- bare NiSi(010), in the setting Pnma, whose b is the shortest axis, C atom (bonded to H, O and 2 C) of intact adsorbed AlMe2(OiPr), coverage 0.44 per nm²: r²SCAN on r²SCAN+rVV10 geometries (remark: the thin slab distorts; the surface is metastable, as it has a lower form; at best metastable, as a reacted form is lower) Bader charge of C (ground state) 0.43 e, Bader charge of C (with the core hole, counting its charge) -0.61 e, adsorbate's gain of Bader electrons with the core hole (which overstates the charge transfer) 0.39
- clean copper (111) surface, reaction Cl* + SiH3* → SiH3Cl (ligand's removal by a reducing agent's fragment; following SiH3Cl → SiH3* + Cl*; the grafted Si is bonded to three Cu of the surface), slab model with a 0.88 nm² lateral cell: rev-vdW-DF2//r²SCAN+rVV10 (remark: not checked against measurements; a higher saddle may lie on the way; a lower path may exist) overall barrier (largest rise from any state to a later one, desorption included) 0.89 eV
- amorphous Ga-Zn-O with Ga:Zn = 5:1, O atom (bonded to 3 Ga; 3.89 Å from the defect) at interstitial H (charge -1; as a hydroxyl; nearest metals Zn at 2.5 Å, Ga at 2.5 Å, Ga at 2.5 Å, Ga at 2.6 Å and Ga at 2.8 Å): LAK on r²SCAN geometries (remark: such values missed their lab check; a learned potential made the glass; metals trap two of the electrons; includes a lasting rearrangement of the glass) quadrupole coupling C_Q of ¹⁷O 5.61 MHz
- amorphous In-Zn-O with In:Zn = 5:1, O atom (bonded to 3 In and 1 Zn; 3.60 Å from the defect) at an O vacancy (charge +2; the missing O was bonded to 4 In; nearest metals In at 2.1 Å, In at 2.4 Å, In at 2.6 Å, In at 3.1 Å and In at 3.1 Å): LAK on r²SCAN geometries (remark: such values missed their lab check; a learned potential made the glass) quadrupole coupling C_Q of ¹⁷O 2.05 MHz
- aqueous Ga(OH)2(H2O)-NHGa(OH)2(H2O) + HF + H3O⁺ reaction (Ga–N cleavage, GaN cluster model), 3 extra explicit H2O, [preassociated etchant] = 1 M, via initial coordination of the entering group to the metal: PBE0-D3(BJ)/SMD//B3LYP-D4 (remark: this method missed its lab check; rough, as its top isn't a saddle; the metal has fewer neighbors than in many solids, so may react far more easily than its film; the metal may hold too few waters; ωB97M-V's barriers on metals are below measured ones; forms with a further bridge, which can be much lower, were left out) Gibbs energy barrier at 25 °C (largest rise from the reactants or any minimum reached first) 65.0 kJ/mol, log10 of the Eyring rate per bond in s⁻¹ (25 °C, 1 mol/L of preassociated etchant) 1.4
- substitutional C on the Si site near the Al2O3/4H-SiC(0001) interface, in 4H-SiC at 1.0 Å from interface 1, the Si-face (0001) side contacting Al2O3, (3C, 1O)-coordinated site: HISS (remark: one site in one model; includes a wider rearrangement of the stack; not converged with the cell's size; an unsure charge correction; the same calculation in HSE06 missed its lab check) transition level above valence band of 4H-SiC (0/-2) 2.99 eV
- Rh(acac)(cod) adsorbed on Rh(111) precovered with 4.5 C2H5 per nm², 1.57 nm² cell, acac: acetylacetonate, cod: 1,5-cyclooctadiene: RPBE//rev-vdW-DF2 (remark: the same calculation in rev-vdW-DF2 missed its lab check on clean surfaces; it binds differently on the clean surface) change in adsorption energy from the clean surface (positive if weaker) 0.83 eV
- a single Re adatom on Si(111), with one Cl on each top Si atom: transition-state theory on HSE06//r²SCAN+rVV10 with r²SCAN+rVV10's prefactor (remark: the same calculation in r2SCAN+rVV10 missed its lab check on barriers; it has partly or wholly broken a bond of the surface; the program warned about an electronic state; assumes that the spin changes freely along the path) rate per path of hopping in the easiest direction (25 °C) 2.2 s⁻¹, rate per path of hopping in the easiest direction (100 °C) 640 s⁻¹, rate per path of hopping in the easiest direction (250 °C) 420000 s⁻¹, rate per path of hopping in the easiest direction (400 °C) 1.5e+07 s⁻¹
- gas-phase dissociative ionization e⁻ + CoCp(CO)(OH2) → CoCp(CO)⁺ + H2O + 2 e⁻: ωB97M-V//ωB97X-D3(BJ) (remark: not checked against measurements; a ground state's spin is unsure) thermochemical threshold energy at 0 K 7.50 eV
- H-decorated V_O near the interface of Al-doped HfO2/SiO2 on Si(001), 0.5 Å into the amorphous SiO2 from interface 2, the first interface of SiO2 with HfO2: hybrid DFT (HSE06) (remark: one site in one model; the passivant doesn't stay bonded at the defect; includes a wider rearrangement of the stack; not checked against measurements) binding energy (positive if bound) relative to interstitial H 2.4 Å into the amorphous SiO2 (Fermi level at the CBM of Si) -0.71 eV
- HfSiO4 (I41/amd), F on O's site next to N on O's site, charge +1, spin 1/2, about Cs symmetry, nucleus: F with 1 Si at 1.66 Å and 2 Hf at 2.31 to 2.61 Å, part of the defect, 2.58 Å from the atom with the most spin: hybrid DFT (HSE06) (remark: in a test radical the isotropic part was over 25% off the all-electron value) principal ¹⁹F hyperfine value (smallest in size) -10.4 MHz, principal ¹⁹F hyperfine value (middle in size) -15.1 MHz, principal ¹⁹F hyperfine value (largest in size) -18.5 MHz, core-polarization part of the isotropic ¹⁹F hyperfine coupling -0.02 MHz
- reactant complex of the gas-phase abstraction Rh(EtCp)(CO)2 + O → Rh(cyclo[C(CH2CH2)CHCHCHCH])(CO)2 + OH, S = 1: ωB97X-D3(BJ) C-H distance (bond that the reaction breaks) 1.10 Å, C-H Mayer bond order (bond that the reaction breaks) 0.97, O-H distance (bond that the reaction forms) 2.65 Å, O-H Mayer bond order (bond that the reaction forms) 0.00
- bare β-Si3N4(0001), Si atom (in Cl2HSi; bonded to H and 2 Cl, and to N of the surface) of reacted SiHCl3 (split into Cl2HSi (on N and Si) and Cl (on Si)), coverage 0.67 per nm²: r²SCAN on r²SCAN+rVV10 geometries (remark: the surface is metastable, as it has a lower form; other products may be lower) Bader charge of Si (ground state) 2.83 e, Bader charge of Si (with the core hole, counting its charge) 2.25 e, adsorbate's gain of Bader electrons with the core hole (which overstates the charge transfer) 0.46
- hydroxylated monoclinic HfO2(-111), with 2.3 terminal OH, 2.3 bridging OH and 2.3 H2O per nm², surface O atom (bonded to 2 Hf, and to C of the adsorbate; 1.0 Å below the adsorbate-free surface's top heavy atom) beside intact adsorbed hexafluoroacetylacetone (enol), coverage 0.76 per nm²: r²SCAN+rVV10 (remark: at best metastable, as a reacted form is lower; a bond of the surface opens) shortest bond length O-Hf 2.16 Å, longest bond length O-Hf 2.20 Å, bond length O-C (to the adsorbate) 1.39 Å
- 0.9 I atoms nm⁻² on initially bare CoSi2(111) ending in a Si-Co-Si trilayer, periodic surface cell, 1.10 nm² in area: r²SCAN+rVV10 (remark: from a provisional projection) mean ICOHP of the intact back bonds to Co before the modification (surface Si bonded to 1 I of the added atoms) -2.43 eV, mean ICOHP of the intact back bonds to Co after the modification (surface Si bonded to 1 I of the added atoms) -2.28 eV
- polar orthorhombic (Pca21) HfO2 with Ti on 12.5% of the cation sites, (111) film at +2% biaxial strain, one quasi-random Hf28Ti4O64 cell, uniform polarization reversal with the polar and spacer layers swapping roles: DFT (r2SCAN) (remark: not checked against measurements) switching barrier 9.8 meV per formula unit, energy of the reversed state relative to the start, with the dopants left in place -1.2 meV per formula unit, spontaneous polarization (half the charge switched along c) 33.9 μC/cm²
- aqueous scission of the Si-Si bond in Si(OH)F-Si by HF2⁻ together with NH4⁺ on the edge of a 10-atom silicon cage terminated with H, a cluster model of Si (100), associative mechanism, 3 additional explicit waters, preformed etchant complex at 1 mol/L: ωB97M-V/SMD//B3LYP-D4 (remark: this method missed its lab check) Gibbs energy barrier at 25 °C (largest rise from the reactants or any minimum reached first) 42.0 kJ/mol, log10 of the Eyring rate per bond in s⁻¹ (25 °C, 1 mol/L of preassociated etchant) 5.4
- SiH3N(CH3)2* ⟶ SiH2N(CH3)2* + H* on a 10.1 nm⁻² F-precovered, Si-terminated RhSi(011) surface (MnP type, b < a < c), slab area 1.58 × 10⁻¹⁴ cm² per cell: r²SCAN+rVV10//rev-vdW-DF2 (remark: the same calculation in rev-vdW-DF2 missed its lab check on clean surfaces' barriers; the surface itself rearranges; the layer rearranges into a lower form than its reference; it may split as it lands; the layer has a lower arrangement that the search missed; counts from the reactant's rearranged layer; may include a further rebuilding of the surface) activation barrier from the adsorbed reactant 0.19 eV
- vapor-phase ligand metathesis of WH2(O)Cl2 with SiH4 giving WH3(O)Cl and SiH3Cl: transition-state theory with Eckart tunneling on ωB97M-V//ωB97X-D3(BJ) (ωB97X-V for some structures) (remark: not checked against measurements) log10 of the rate constant in cm³ molecule⁻¹ s⁻¹ (100 °C, high-pressure limit) -24.3, log10 of the rate constant in cm³ molecule⁻¹ s⁻¹ (200 °C, high-pressure limit) -22.0, log10 of the rate constant in cm³ molecule⁻¹ s⁻¹ (300 °C, high-pressure limit) -20.5, log10 of the rate constant in cm³ molecule⁻¹ s⁻¹ (400 °C, high-pressure limit) -19.4
- homogeneous gas-phase protolytic reaction between GeClF3 and HF producing GeF4 and HCl: transition-state theory with Eckart tunneling on CCSD(T)//ωB97X-D3(BJ) (remark: the same calculation in ωB97M-V missed its lab check on rates; its basis overbinds saddles with such heavy atoms, so the barrier is probably too low) log10 of the rate constant in cm³ molecule⁻¹ s⁻¹ (100 °C, high-pressure limit) -28.0, log10 of the rate constant in cm³ molecule⁻¹ s⁻¹ (200 °C, high-pressure limit) -24.9, log10 of the rate constant in cm³ molecule⁻¹ s⁻¹ (300 °C, high-pressure limit) -22.8, log10 of the rate constant in cm³ molecule⁻¹ s⁻¹ (400 °C, high-pressure limit) -21.3
- gaseous InMe2(SiH3), name: dimethyl(silyl)indium: binary-encounter-Bethe (BEB) theory on G0W0 levels//ωB97X-D3(BJ) (remark: not checked against measurements) electron energy at the peak of the ionization cross section 66 eV
- molybdenum disulphide (MoS2), recoiling S atom, 2H polytype (3 Mo neighbours), 150-atom box at 0 K on the r2SCAN+rVV10 lattice, knock-on aimed ~3° off one bond and away from its partner, 98° from head-on at a bonded neighbour, 133° from the c axis, clearing the S atom 4.8 Å ahead by 0.2 Å, single 9.09 eV knock-on run: DFT (r2SCAN) (remark: not checked against measurements) energy stored in the relaxed damage 6.01 eV
- reaction H2* + Cl* → HCl* + H* on Ni-terminated δ-Ni2Si(100) (axes b < a < c) precovered with 5.7 Cl per nm², slab area 1.05 × 10⁻¹⁴ cm² per cell: optB88-vdW//rev-vdW-DF2 (remark: the same calculation in rev-vdW-DF2 missed its lab check on clean surfaces' barriers) activation barrier from the separately adsorbed reactants 1.10 eV
- COOH adsorbed at Ir(111) with 2.5 nm⁻² of pre-adsorbed Me-amd, 1.61 nm² cell, Me-amd: N,N'-dimethylacetamidinate: rev-vdW-DF2 (remark: this method missed its lab check on clean surfaces) formation energy (against H2O(g), CH4(g) and H2(g)) 1.09 eV
- amorphous SiBCN (hydrogen content 8 at.%, cell composition Si28B24N54C8H10), reaction Si-C + CH3OH → Si-OCH3 + H-C of one molecule with one Si-C bond, transition state for one representative 1.9 Å Si–C bond, attacked Si coordinated by 2 N and 2 C, leaving C by 2 B and 2 Si at 95°, 115° and 130° to that bond: r²SCAN+rVV10 (remark: the glass is a bond-switching model; other bonds change too; the attacked bond doesn't fully break) imaginary wavenumber with the rest of the glass held still 1349 cm-1, distance from the attacked Si to the leaving C 1.97 Å, distance from the attacked Si to the molecule's O 2.56 Å, distance from the molecule's O to the transferred H 1.36 Å, distance from the leaving C to the transferred H 1.46 Å
- bixbyite In2O3 (Ia-3), B on In's site, C2-symmetric In site, charge +3, 1 unpaired electron, B relaxed off the site, no free-carrier scattering, 1e20 defects/cm³: PBEsol (partly with r²SCAN force constants) + T-matrix and Boltzmann transport (remark: the same calculation in r2SCAN missed its lab check on dopants that give free carriers; the defect's scattering is probably a little low; leaves out scattering by the defect's spin or reorientation; rough, as an atom is too loosely held to be harmonic) lattice thermal conductivity at 300 K (with only the defect's force-constant change) 8.44 W/(m K)
- bulk InAs (F-43m) in which N substitutes for 6.25% of the As (N_N = 1.1×10²¹ cm⁻³), periodically repeated neutral impurity, at the pure host's r2SCAN+rVV10 lattice constants, SOC not included: HSE06 on r²SCAN geometries (remark: not checked against measurements; the doped cell's gap is inverted; the doped cell is a semimetal) shift on doping of the lowest level into which the conduction band edge splits -0.508 eV, spectral weight of the lowest level into which the conduction band edge splits 85 %, shift on doping of the second-lowest level into which the conduction band edge splits 1.816 eV, spectral weight of the second-lowest level into which the conduction band edge splits 8 %
- Ge(100)-(2×1), with one OH and one H on each dimer, and every OH on the same side of the row, Cl atom (in Cl3Hf; bonded to Hf; one of 3 alike) of reacted HfCl4 (split into Cl3HHfO (with OH from the slab, on O) and Cl (on Ge)), coverage 0.78 per nm²: r²SCAN ΔSCF on r²SCAN+rVV10 geometries (remark: not checked against measurements; other products may be lower) core-level Cl 2p3/2 binding-energy shift (relative to Cl bonded to Hf in gaseous HfCl4) -2.47 eV, initial-state part of the Cl 2p3/2 shift (relative to Cl bonded to Hf in gaseous HfCl4) -1.29 eV, final-state (screening) part of the Cl 2p3/2 shift (relative to Cl bonded to Hf in gaseous HfCl4) -1.18 eV
- hydroxylated α-cristobalite SiO2(101) (single silanols, 4.9 OH/nm²), reaction O-H* + TiCp(OMe)3 → O-Ti(C5H5)(OMe)2* + MeOH (first ligand exchange), simulation box cross-sectional area: 1.63 nm2: r²SCAN+rVV10 zero-point correction to the activation barrier (from the adsorbed state) -0.07 eV, zero-point correction to the transition-state energy (relative to the separated reactants) -0.04 eV, zero-point correction to the adsorption energy before reaction 0.02 eV, zero-point correction to the reaction energy (from the separated reactants to the separated products) -0.01 eV
- amorphous In-Ga-O with In:Ga = 1:1, O atom (bonded to 1 In and 2 Ga; 3.55 Å from the defect) at an O vacancy (charge +2; the missing O was bonded to 2 In and 1 Ga; nearest metals In at 2.1 Å, In at 2.7 Å, Ga at 3.0 Å, Ga at 3.0 Å and Ga at 3.2 Å): HSE06 on r²SCAN geometries (remark: such values missed their lab check; a learned potential made the glass; includes a lasting rearrangement of the glass) quadrupole coupling C_Q of ¹⁷O 5.46 MHz
- AlOF in the amorphous phase, ligand transfer F* + AlCl(CH3)2 → Cl* + AlF(CH3)2, which hands Cl to a top Al atom (originally bonded to 4 F and 2 O), periodic surface cell, 1.39 nm² in area: ωB97M-V//r²SCAN+rVV10 (remark: r2SCAN+rVV10 missed its lab check on barriers; a higher saddle may lie on the way; a lower path may exist; a more strongly bound state lies off this path; one site of one small amorphous model; the barrier may be largely the molecule's release from another site; the starting site has a lower form) overall barrier (largest rise from any state to a later one, desorption included) 2.17 eV
- strontium fluoride (SrF2) (Fm-3m, no. 225), CaF2-type, under pure shear stress on (001) along [100]: RPBE true shear stress (at 21% shear strain) 4.59 GPa, true shear stress (at 24.5% shear strain) 5.18 GPa